Calculated properties

Cu2SiS3 (Imm2, No. 44), cell parameters taken from Cu2GeS3 by DFT-PBEsol (remark: doubtful: the gap is so narrow that the bands may be crossed or inverted) → theoretical E_gap 0.03 eV; vs expt.: unstrained Cu2SiS3 (phase not stated): band gap = 2.56 eV
SnPb5SiC (I-4, No. 82) by DFT-r2SCAN → theoretical E_gap 0.00 eV
ScAlB4 (P6/mmm, No. 191), superlattice with a 1 + 1 repeat by DFT-HSE06 → theoretical E_gap 0.00 eV
Na3Ag2AuF6 (C2/m, No. 12) by HISS+SOC → theoretical E_gap 4.18 eV
Al2B3N5 (R3m, No. 160), under 10 GPa by GW (G0W0@PBEsol) → theoretical E_gap 3.93 eV
Ge2As2Te5 (P-3m1, No. 164), (10-10) in-plane biaxial strain of -0.8% by rVV10 → theoretical E_gap 0.21 eV
CaHg (Cmcm), on the lattice of CaZn by DFT-PBEsol → theoretical E_gap 0.00 eV; vs expt.: unstrained CaHg (B2 (CsCl type), Pm-3m): band gap = 0 eV (a metal, no gap)
CaCO3 (Ama2) by TASK → theoretical E_gap 6.20 eV
HgMg3S3Te (R3m, No. 160) by HISS → theoretical E_gap 1.24 eV
YScSi (P4/nmm, No. 129) by mBEEF → theoretical E_gap 0.00 eV
TiGeO4 (I-4m2, No. 119), (110) in-plane biaxial strain of -2.4% by optB88-vdW → theoretical E_gap 2.40 eV
Al5P4As (I-4m2, No. 119), under 3 GPa by DD-RSH-CAM → theoretical E_gap 2.33 eV
Ir2SbAsSe2 (P21, No. 4), ε_[001] = -2.25%, uniaxial by DFT-HSE06 → theoretical E_gap 1.74 eV
GaAlAs2 (Pmn21, No. 31) by DD-PBE0 → theoretical E_gap 1.66 eV
Pb3HgTe4 (C2/m, No. 12) by optB86b-vdW → theoretical E_gap 0.00 eV
KTaAs2 (I-42d), -0.8% biaxial strain in the (001) plane by evGW@r2SCAN → theoretical E_gap 1.14 eV
pyrochlore-type scandium disilicate, under 8 GPa by GLLB-SC → theoretical E_gap 7.00 eV
SnSe2 (I4/mcm) by DFT (LDA) → theoretical E_gap 0.00 eV; vs expt.: SnSe2 (trigonal, P-3m1): band gap = 0.97 eV (indirect)
Mg3Cd (Fm-3m), on the lattice of Mg3Nd by PBEsol+SOC → theoretical E_gap 0.00 eV
Ba2Sb (I4/mmm), -0.5% uniaxial strain along [110] by DFT-HSE06 → theoretical E_gap 0.00 eV
B2NP (P-4m2, No. 115), (001) in-plane biaxial strain of +2% by DFT-HSE06 → theoretical E_gap 1.47 eV
Cu6TaVS8 (P-4m2, No. 115) by DFT-PBEsol → theoretical E_gap 1.16 eV
Ca4Zr3O10 (I4/mmm) by HISS → theoretical E_gap 5.57 eV
BePbZn2S4 (I-42m, No. 121) by B3LYP+SOC → theoretical E_gap 2.16 eV